Within PBE0-D3(BJ)//ωB97X-D3(BJ), the gas-phase dissociative ionization e⁻ + SiH2(NEtMe) → SiH2 + NEtMe⁺ (rearranged) + 2 e⁻ (remark: not checked against measurements) is found to have a thermochemical threshold energy at 0 K of 8.31 eV. One NH3 molecule in a-SiCN:H with 21 at.% H (modeled as Si46N32C26H28) (at the bottleneck of one cell, ring of 7 Si, 5 C and 2 N atoms, centered 1.05 Å from the nearest atom of the unperturbed glass, shortest contact H–H 1.61 Å) was studied in transition-state theory on r2SCAN+rVV10 (remark: not checked against measurements; the glass is a bond-switching model; for the intact gas, which may also react with the glass; one of the path's saddles is unconfirmed, so the barrier may be too low; a lower path may be missing; uncertain by an order of magnitude or more; a real film may be far more permeable), where its log10 of the permeability in mol/(m s Pa) (that cell's, dilute gas, 200 °C) equals -44.1 and its log10 of the permeability in mol/(m s Pa) (that cell's, dilute gas, 400 °C) equals -35.7. layered hexagonal AlN alloyed with La (25% of the cation sublattice), flat layers imposed (zero external stress, random alloy modelled by one Al36La12N48 SQS) was studied in DFT-LDA (remark: not checked against measurements), where its lattice constant a equals 3.549 Å and its lattice constant c equals 4.410 Å. SiCl2CH3* on Si-terminated t-WSi2(112) was studied in RPBE//rev-vdW-DF2 (remark: the same calculation in rev-vdW-DF2 missed its lab check; some starts fell apart, so it may be short-lived), where its formation energy (against CH4(g), SiH4(g), HCl(g) and H2(g)) equals -1.70 eV.